SnTe5 (space group P-3m1) by r2SCAN+rVV10 -> heat of formation -0.03 eV/atom
NaGaTe2 (space group I-42d) by r²SCAN -> electronic dielectric permittivity ε_el (r2SCAN meta-GGA) 6.15